DFT results

CHOH adsorbed on the Rh(111) surface with 1.3 preadsorbed Cp ligands per nm², simulation cell of 1.57 nm² in the surface plane by optB88-vdW//rev-vdW-DF2 (remark: the same calculation in rev-vdW-DF2 missed its lab check on clean surfaces) -> E_f [CH4(g)/H2O(g)/H2(g) reference] 1.19 eV
SiH3SiH2SiH2 adsorbed on Ni-terminated δ-Ni2Si(100) (axes b < a < c) precovered with 2.9 CH2CHCH2 per nm², 1.05 nm² cell by optB88-vdW//rev-vdW-DF2 (remark: the same calculation in rev-vdW-DF2 missed its lab check on clean surfaces; the layer rearranges into a higher form than its reference, and a lower one may exist; an adsorbate has partly split) -> ΔE_f [SiH4(g)/H2(g) reference] -1.52 eV, coverage-induced change in adsorption energy from the clean surface (positive if weaker) 1.76 eV
Co(tmeda)(CH3)Cl adsorbed on Co(0001), tmeda: tetramethylethylenediamine by rev-vdW-DF2 (remark: this method missed its lab check; some starts fell apart, so it may be short-lived) -> formation energy w.r.t. Co(s) + CH4(g) + NH3(g) + HCl(g) + H2(g) 4.36 eV
Ru(dmpd) adsorbed on Ru(10-15) precovered with 13.3 O per nm², 1.35 nm² cell, dmpd: 2,4-dimethylpentadienyl by RPBE//rev-vdW-DF2 (remark: the same calculation in rev-vdW-DF2 missed its lab check on clean surfaces; the search may have missed a lower arrangement of the layer) -> E_form (ref. Ru(s), CH4(g), H2(g)) 8.10 eV
CH2 adsorbed on silicon-terminated NbSi2(10-12) after deposition of 11.7 at./nm² of silicon, simulation cell of 1.53 nm² in the surface plane by rev-vdW-DF2 (remark: this method missed its lab check on clean surfaces; the layer has a lower arrangement that the search missed) -> ΔE_f [CH4(g)/H2(g) reference] 0.08 eV, coverage-induced change in adsorption energy from the clean surface (positive if weaker) -0.36 eV
O_i near the m-ZrO2(001)/a-SiO2 interface, 4.1 Å into the amorphous SiO2 from interface 1, bonded to 2 Si at charge 0, bonded to 2 Si at charge -2, Fermi level at the VBM of monoclinic ZrO2, against O2 molecules by HISS (remark: one site in one model; includes a wider rearrangement of the stack; the defect moves or rebonds away from this site; not converged with the cell's size; its depth differs with its charge; not checked against measurements) -> E_f (q = -2) 8.07 eV
adsorbed H atom on the Al-terminated RuAl(100) surface precovered with 3.7 N(CH3)2/nm², simulation cell of 1.07 nm² in the surface plane by RPBE//rev-vdW-DF2 (remark: the same calculation in rev-vdW-DF2 missed its lab check on clean surfaces; the layer has a lower arrangement that the search missed) -> reaction energy of formation from gaseous H2 -0.06 eV, coverage-induced change in adsorption energy from the clean surface (positive if weaker) 0.10 eV
Hf(NH3)I adsorbate on the Hf/N-terminated HfN(100) facet by r2SCAN+rVV10//rev-vdW-DF2 (remark: the same calculation in rev-vdW-DF2 missed its lab check) -> E_f (vs. Hf(s), HI(g), NH3(g), H2(g)) -2.44 eV
H adatom on Si-terminated tetragonal WSi2(112) at an initial N coverage of 9.6 nm⁻², simulation cell of 1.24 nm² in the surface plane by RPBE//rev-vdW-DF2 (remark: the same calculation in rev-vdW-DF2 missed its lab check on clean surfaces; the surface itself rearranges; the layer has a lower arrangement that the search missed; may include a further rebuilding of the surface) -> reaction energy of formation from gaseous H2 -1.22 eV, coverage-induced change in adsorption energy from the clean surface (positive if weaker) -0.70 eV
carbon interstitial (C_i) in the vicinity of the SiO2–4H-SiC(1-100) interface, 1.0 Å into the amorphous SiO2 from interface 1, bonded to 1 C + 1 O at charge +2, bonded to 1 O at charge -2, Fermi level at the VBM of 4H-SiC, against graphite by DFT (r2SCAN) (remark: one site in one model; includes a wider rearrangement of the stack; not checked against measurements) -> E_f (q = +2) 0.49 eV
CCCH2CH2CHCHCH2CH2 ring adsorbed on Ir(100) by RPBE//rev-vdW-DF2 (remark: the same calculation in rev-vdW-DF2 missed its lab check) -> ΔE_f [CH4(g)/H2(g) reference] 8.77 eV
C2 adsorbed on Al-terminated Ni2Al3(10-11) by RPBE//rev-vdW-DF2 (remark: the same calculation in rev-vdW-DF2 missed its lab check) -> ΔE_f [CH4(g)/H2(g) reference] 4.04 eV